TlNbV₂O₈ (Pnma); r²SCAN; occupation n_6s per Tl atom 1.9; mean energy of the filled thallium 6s states measured from the valence band edge -1.83 eV; occupation n_6p per Tl atom 0.4; mean energy of the filled thallium 6p states measured from the valence band edge -2.24 eV; occupation n_4d per Nb atom 2.4; mean energy of the filled niobium 4d states measured from the valence band edge -3.76 eV
Y₆Ag₅Bi (Immm); r²SCAN; average volume per atom 24.8 A^3/atom
Sr₃LaCr₂O₈ (Amm2); r2SCAN+U; ratio of bulk to shear moduli (K/G) 1.72; longitudinal sound velocity 6.83 km/s; sound velocity vT (shear mode) 3.91 km/s; average elastic wave velocity vm 4.34 km/s; Debye temperature (ΘD) 549 K; minimum lattice thermal conductivity 1.5 W/(m K)
(NH₄)₂ZnF₄ (P2₁/c); r2SCAN+rVV10 shifted to the HSE06 gap; refractive index n (λ → ∞) 1.46; electronic part of the relative permittivity (εel) 2.15; index of refraction at 589 nm 1.47; zero-frequency electronic birefringence Δn(0) 0.013; refractive-index anisotropy at 589 nm 0.013; νd 98
BiCuP₂Se₆ (R3̄); r2SCAN+rVV10; bulk modulus K 28 GPa
SrZnOSe (Cmc2₁); r2SCAN+SOC; valence-band split-off energy 0.26 eV; spin-splitting energy ΔE (VB) 0.00 meV; valence-band spin-splitting strength αv 0.12 eV Å; energy separation of the spin-split conduction bands 0.00 meV; spin-splitting parameter α of the conduction band 0.07 eV Å
RbBiHgTe₃ (Cmcm); r2SCAN+rVV10; magnitude of the Bi quadrupole coupling constant 151 MHz; highest Bi NQR frequency 25.2 MHz
Hg₂CdTeSe₂ (Cmc2₁); r2SCAN+rVV10; Vzz(Cd) -2.92 ×10²¹ V/m²; asymmetry parameter of the electric field gradient at Cd 0.62; Vzz(Te) -9.69 ×10²¹ V/m²; asymmetry parameter of the electric field gradient at Te 0.71; Vzz(Se) -5.44 ×10²¹ V/m²; asymmetry parameter of the electric field gradient at Se 0.56
ScInTeSe (R3m); r2SCAN+rVV10 shifted to the HSE06 gap; calculated optical absorption onset relative to Eg 1.60 eV; energy at which direct absorption first reaches 10 per micrometre 2.33 eV; 589 nm absorption coefficient due to k-conserving transitions 2.2 per μm; ideal solar cell efficiency for a 0.5 μm thick absorber with direct absorption only 0.8 %
La₁₃Al₂ (P1̄); r²SCAN; worst-axis ρ0λ 42.5 ×10⁻¹⁶ Ω m²; current spin polarization 2 %
MnPtCu2 (P4/mmm); r²SCAN; enthalpy of formation -0.32 eV per atom
Ca₄Bi₃ (I4̄3d); r2SCAN+rVV10; DOS(EF) (with SOC) 0.42 per eV per atom
LaNiCuP₂ (I4̄m2); HSE06; calculated band gap Eg 0.00 eV
Ir₂SnSb (Pmc2₁); r²SCAN; second-order elastic constant C11 226 GPa; second-order elastic constant C12 90.0 GPa; second-order elastic constant C13 150 GPa; second-order elastic constant C22 157 GPa; second-order elastic constant C23 148 GPa; second-order elastic constant C33 308 GPa
Sc₃NiAl₃Sn₂ (P6̄2m), 119Sn Mössbauer spectrum; r²SCAN; Sn Mössbauer isomer shift with respect to CaSnO₃ or SnO₂ 1.74 mm/s; quadrupole splitting ΔEQ of Sn 0.94 mm/s; Vzz(Sn) -11.3 ×10²¹ V/m²; asymmetry parameter of the electric field gradient at Sn 0.00
BaSrSn₂Bi (Imm2); r2SCAN+rVV10; Vzz(Ba) 5.07 ×10²¹ V/m²; asymmetry parameter of the electric field gradient at Ba 0.49; magnitude of the Ba quadrupole coupling constant 28.9 MHz; highest Ba NQR frequency 15.0 MHz; Vzz(Sr) 3.84 ×10²¹ V/m²; asymmetry parameter of the electric field gradient at Sr 0.41